Calculated properties

When NiRh2InB (nickel rhodium indium boride) (P4/mmm, no. 123) is calculated with r²SCAN, the 11 component of the elastic stiffness tensor in Voigt notation is 388 GPa, the 12 component of the elastic stiffness tensor in Voigt notation is 128 GPa, the 13 component of the elastic stiffness tensor in Voigt notation is 117 GPa, the 33 component of the elastic stiffness tensor in Voigt notation is 346 GPa, the 44 component of the elastic stiffness tensor in Voigt notation is 65.0 GPa and the 66 component of the elastic stiffness tensor in Voigt notation is 82.1 GPa.
We ran r2SCAN+U on NiSi(BO3)2 (R-3, no. 148) and found that its 15 component of the elastic stiffness tensor in Voigt notation is -2.9 GPa.
We ran r²SCAN on intermetallic Sc2AuZn3 (Fmmm, no. 69) and found that its 11 component of the elastic stiffness tensor in Voigt notation is 125 GPa, its 12 component of the elastic stiffness tensor in Voigt notation is 52.9 GPa, its 13 component of the elastic stiffness tensor in Voigt notation is 54.8 GPa, its 22 component of the elastic stiffness tensor in Voigt notation is 207 GPa, its 23 component of the elastic stiffness tensor in Voigt notation is 73.2 GPa and its 33 component of the elastic stiffness tensor in Voigt notation is 205 GPa.
When Hg2AsF6 (C2/m, no. 12) is calculated with r2SCAN+rVV10, the 46 component of the elastic stiffness tensor in Voigt notation is 1.3 GPa.
When intermetallic Cu3Al (Pm-3n, no. 223) is calculated with r²SCAN, the 11 component of the elastic stiffness tensor in Voigt notation is 310 GPa, the 12 component of the elastic stiffness tensor in Voigt notation is 65.2 GPa and the 44 component of the elastic stiffness tensor in Voigt notation is 17.6 GPa.
When Co2NiGaN (cobalt nickel gallium nitride) (P4/mmm, no. 123) is calculated with r²SCAN, the 11 component of the elastic stiffness tensor in Voigt notation is 390 GPa, the 12 component of the elastic stiffness tensor in Voigt notation is 156 GPa, the 13 component of the elastic stiffness tensor in Voigt notation is 130 GPa, the 33 component of the elastic stiffness tensor in Voigt notation is 357 GPa, the 44 component of the elastic stiffness tensor in Voigt notation is 32.5 GPa and the 66 component of the elastic stiffness tensor in Voigt notation is 96.4 GPa.
When Sc2B3C (Pmm2, no. 25) is calculated with r²SCAN, the 44 component of the elastic stiffness tensor in Voigt notation is 212 GPa, the 55 component of the elastic stiffness tensor in Voigt notation is 253 GPa and the 66 component of the elastic stiffness tensor in Voigt notation is 213 GPa.
We ran r²SCAN on intermetallic Sr2Pt2Ga3Sn (Cm, no. 8) and found that its 44 component of the elastic stiffness tensor in Voigt notation is 56.8 GPa, its 55 component of the elastic stiffness tensor in Voigt notation is 28.0 GPa, its 66 component of the elastic stiffness tensor in Voigt notation is 21.9 GPa, its 15 component of the elastic stiffness tensor in Voigt notation is 5.2 GPa, its 25 component of the elastic stiffness tensor in Voigt notation is 0.8 GPa and its 35 component of the elastic stiffness tensor in Voigt notation is 1.1 GPa.